With DFT-r2SCAN, we obtain for CoSi3P3 (space group P21) a CBM effective mass of 0.81 mₑ. With DFT-r2SCAN, we obtain for MnZn3S4 (space group P3m1) a CBM effective mass of 4.50 mₑ. Calculations on LiIrF5 (space group C2/c) with DFT-r2SCAN yield a CBM effective mass of 26.00 mₑ. With DFT-r2SCAN, we obtain for LiNaK2S2 (space group Ibam) a CBM effective mass of 0.35 mₑ. Calculations on Ca2Sb2O8 (space group P-1) with DFT-r2SCAN yield a CBM effective mass of 0.90 mₑ. Calculations on C21H15F2NO (space group P2_1) with r²SCAN+rVV10 yield a CBM effective mass of 17.00 mₑ. With r²SCAN+rVV10, we obtain for PdH2S4O14 (space group P2_1/c) a CBM effective mass of 45.00 mₑ. With r²SCAN+U+rVV10, we obtain for FeNaK2Cl6 (space group Fm-3m) a CBM effective mass of 11.00 mₑ. With r²SCAN+rVV10, we obtain for Tb2CeK3S6 (space group C2/m) a CBM effective mass of 0.72 mₑ. With DFT-r2SCAN, we obtain for In4Sc2O9 (space group P-3c1) a CBM effective mass of 0.33 mₑ. With DFT-r2SCAN, we obtain for GaCsH3 (space group P-1) a CBM effective mass of 0.49 mₑ. Calculations on C7H6ClFN2S (space group P-1) with r²SCAN+rVV10 yield a CBM effective mass of 4.30 mₑ. Calculations on Bi2CdCs4 (space group R-3m) with r²SCAN+rVV10 yield a CBM effective mass of 0.26 mₑ. Calculations on RuRb5O4F2 (space group Amm2) with DFT-r2SCAN yield a CBM effective mass of 18.00 mₑ. With r²SCAN+rVV10, we obtain for PaRbOBr4 (space group C2/m) a CBM effective mass of 34.00 mₑ. With r²SCAN+rVV10, we obtain for SnAl2Se4 (space group I4/m) a CBM effective mass of 0.49 mₑ.